Simulation summary

ScInGa<sub>2</sub>O<sub>6</sub> [R3] | PBE | mean atomic volume: 11.4 Å3/atom
(100)-oriented HgGeSe<sub>2</sub> surface [Pmn2<sub>1</sub>], 3.9 Å thick film | PBEsol | average nearest-neighbor distance ⟨d<sub>NN</sub>⟩: 2.484 Å | distance between the top and bottom atomic planes of the slab: 3.178 Å | shortest interatomic distance d<sub>min</sub>: 2.382 Å
Mg2HfSiO6 [R3], neutral Mg-on-Si antisite, 40-atom cell | r2SCAN | total magnetization of the cell: 2 μB | largest local spin magnetic moment μ<sub>spin</sub>: 0.167 μB
aluminium tantalate (AlTaO<sub>4</sub>) [Pbcn], neutral H interstitial defect, 48-atom host supercell, chemical potentials taken from the elemental phases | MACE-MPA-0+D3(BJ) (machine-learned potential) | defect formation enthalpy ΔH<sub>f</sub>: -1.22 eV
Li<sub>16</sub>Nb<sub>2</sub>N<sub>8</sub>O [R-3], neutral missing N atom (site 1 of 2), 27-atom host supercell, chemical potentials taken from the elemental phases | PET-OMat-S (machine-learned potential) | defect formation enthalpy ΔH<sub>f</sub>: 3.78 eV
cadmium(II) sulfide (CdS) [P6<sub>3</sub>mc], (10-10)-oriented surface, 3.6 Å thick film | PBEsol | VBM depth below vacuum: 5.83 eV; vs lab value: CdS (phase not stated): ionisation energy 7.26 eV (photothreshold)
hafnium titanate (HfTiO<sub>4</sub>) [P2<sub>1</sub>2<sub>1</sub>2], (010)-oriented surface, 7.6 Å thick film | vdW-DF-cx | electron affinity (EA): 3.73 eV
Sn<sub>2</sub>GeSiO<sub>8</sub> [Pmmm] | r2SCAN | directionally averaged hole effective mass (harmonic mean): 1.554 mₑ
MoReS<sub>3</sub>Se [Pm], isolated sheet, 1 monolayer | PBE+D3(BJ) (remark: doubtful) | work function Φ: 4.54 eV
(100)-oriented FeB-type titanium monosilicide surface [Pnma], 13.1 Å thick film | PET-OMat-S (machine-learned potential) | γ<sub>surf</sub>: 2.27 J m⁻²
TiSiC<sub>2</sub> [P3m1], P replacing C (site 2 of 6), on 1 of 24 sublattice sites | PET-OMat-S (machine-learned potential) | ΔE<sub>sub</sub>: 0.52 eV
In2Ga2Te3S [R3m] | r2SCAN+rVV10+SOC (remark: doubtful: it includes the strain energy of another functional's geometry) | excess enthalpy over a mechanical mixture of R3m InGaS<sub>2</sub> and R3m InGaTe<sub>2</sub>: 65.93 meV/atom